HfVBi [I4/mmm] | PET-OMat-S (machine-learned potential) (remark: doubtful: the cell and its end members may not have kept one structure) | alloy formation enthalpy from the I4/mmm parent compounds V<sub>2</sub>Bi and Hf<sub>2</sub>Bi: -33.89 meV atom⁻¹